[finite-field PBEsol] H/Ge(100)-(2×1) at 1 ML coverage (one H on each dimerized Ge), those unreacted Ge-H bonds that were held in place (6 per cell) around the step Ge-H* + HfCl4 → Ge-HfCl3* + HCl, 1.3 nm² cell (remark: not checked against measurements; the product may have lower forms; each bond is taken as a local mode): summed infrared intensity of their stretches (after the step, field normal to the surface) = 79 km/mol
[finite-field PBEsol] α-quartz SiO₂(10-10) covered with vicinal silanols at a density of 7.6 nm⁻², those unreacted O-H bonds that were held in place (4 per cell) around the step O-H* + HfCl4 → O-HfCl3* + HCl, 1.3 nm² cell (remark: not checked against measurements; the product may have lower forms; each bond is taken as a local mode): summed infrared intensity of their stretches (after the step, field normal to the surface) = 13 km/mol